Crystal, System, Method, Remark, "Initial-state Hf 4f BE shift vs. pristine bulk (one atom, 2.7 Å from defect center) [eV]", "Initial-state Hf 4f BE shift vs. pristine bulk (one atom, 2.9 Å from defect center) [eV]", "Initial-state Hf 4f BE shift vs. pristine bulk (one atom, 3.3 Å from defect center) [eV]"
baddeleyite-type hafnium oxide, "zirconium–hydrogen complex (Zr_Hf–H_i), charge +1", r2SCAN, "such values missed their lab check, which had only other elements; the frozen core may make Hf's shifts 10 to 20% too large", 0.36, 0.41, 0.19